DFT results

Nb6GaSb [Pm-3]; r2SCAN; net magnetization 0.12 μB/atom
Li5TiP3 [C2/c]; r2SCAN; average electron effective mass 0.74 m0
SrPt2Zn9 [I41/amd]; r2SCAN; bulk modulus B 97 GPa
Tc3Pt [P63/mmc]; r2SCAN; average volume of technetium atoms by Bader partitioning 13.3 Å^3; average volume of platinum atoms by Bader partitioning 17.5 Å^3
Eu(SH)I [P63mc]; r²SCAN+rVV10 shifted to the HSE06 gap; long-wavelength refractive index 1.95; high-frequency dielectric constant 3.78; refractive index at 589 nm 2.02; optical anisotropy Δn in the long-wavelength limit 0.038; birefringence Δn at 589 nm 0.061; Abbe number V_d 13
Cs4CePm3S8 [R-3m]; r²SCAN+rVV10; total magnetization excluding the 4f moments of promethium 1 μB per formula unit; magnetization excluding the Pm 4f moments 0.024 T
Sr2Ac2S5 [Cmce]; r²SCAN+rVV10; V/N 26.7 Å^3/atom
GdPd2O4 [I41/a]; r2SCAN; average Bader charge of Gd 2.21 e; average Bader charge of Pd 1.02 e; average Bader charge of O -1.06 e
Cu2AuGaTe4 [I-42m]; r²SCAN+rVV10; G-modulus 11.0 GPa; Young's modulus of elasticity 31.1 GPa; lateral contraction ratio ν 0.42; density ρ 6.99 g/cm^3; bulk modulus 61.7 GPa; elastic anisotropy (universal index) 3.6
NaVS2F2 [P21/m]; r2SCAN; net magnetization 0.00 μB/atom
HfZr3Zn8 [P3m1]; r2SCAN; bulk modulus B 116 GPa
La6RuGe2 [P-62m], 99Ru Mössbauer spectrum; r2SCAN; Ru isomer shift relative to Ru metal 0.08 mm/s; quadrupole coupling eQV_zz at the Ru site 0.14 mm/s; electric field gradient (EFG) V_zz at ruthenium nuclei 1.79 ×10²¹ V/m²; η_Q(Ru) 0.00
C8H7ClO2Ru [P21/c]; r²SCAN+rVV10; V/N 11.5 Å^3/atom
RhZn5 [P-62m]; r2SCAN; formation energy -0.23 eV atom⁻¹
InGa7Sb8 [F-43m]; r²SCAN+rVV10; convex hull distance ΔE_hull 10 meV/atom; E_coh 3.08 eV atom⁻¹; density ρ 5.61 g/cm^3; DFT+SOC formation energy -0.195 eV atom⁻¹
SrNi2RhGa4 [R-3m]; r2SCAN; average volume of strontium atoms by Bader partitioning 20.6 Å^3; average volume of nickel atoms by Bader partitioning 15.0 Å^3; average volume of rhodium atoms by Bader partitioning 16.1 Å^3; average volume of gallium atoms by Bader partitioning 17.6 Å^3
CaSc2MgZn4 [R-3m]; r2SCAN; average Bader charge of Ca 1.28 e; average Bader charge of Sc 1.38 e; average Bader charge of Mg 1.53 e; average Bader charge of Zn -1.40 e
CaVSi4O11 [Pna21]; r²SCAN+U; electric field gradient (EFG) V_zz at calcium nuclei -1.64 ×10²¹ V/m²; η_Q(Ca) 0.40; Ca quadrupolar coupling constant C_Q (absolute value) 1.62 MHz; highest NQR transition frequency for Ca 0.340 MHz; electric field gradient (EFG) V_zz at vanadium nuclei 7.41 ×10²¹ V/m²; η_Q(V) 0.13
Gd3ZnO [Pm-3m]; r2SCAN; imaginary part of the interband dielectric function at 3 eV 11; imaginary part of the interband dielectric function at 5 eV 5.3
C11H12O4 [Cc]; r²SCAN+rVV10; m_h* (15° from c*) 12 m0; effective hole mass parallel to b 20 m0; m* of holes at 15° from the a-axis 25 m0
C12H21NO3S [P21]; r²SCAN+rVV10; carbon 2p occupation number per atom 2.9; C 2p-band center vs. VBM (occupied states) -4.30 eV; hydrogen 1s occupation number per atom 0.7; H 1s-band center vs. VBM (occupied states) -4.99 eV; oxygen 2p occupation number per atom 4.7; O 2p-band center vs. VBM (occupied states) -3.41 eV
Yb2Ti(BO3)2 [C2/m]; r²SCAN+U; T_N 14 K; mean-field critical temperature 22 K; Curie–Weiss temperature -16 K; width of the magnon spectrum 6.5 meV; speed of the fastest magnons 3.2 km s⁻¹; lowest spin-wave speed c_min 1.7 km s⁻¹
Y2Pd3PtGa4 [P-4m2]; r2SCAN; R at λ = 450 nm 43 %; R at λ = 550 nm 55 %; R at λ = 633 nm 66 %; R at λ = 650 nm 67 %
La2CoCuN [P4/mmm]; r2SCAN; copper 3d occupation number per atom 9.7; DOS-weighted average of E − E_F over occupied Cu 3d states -3.07 eV; nitrogen 2p occupation number per atom 4.1; DOS-weighted average of E − E_F over occupied N 2p states -4.30 eV